formula; symmetry; system; method; VBM depth below vacuum [eV]
MgLaNO; Pca21; (100) surface, 11.4 Å film; HISS; 4.31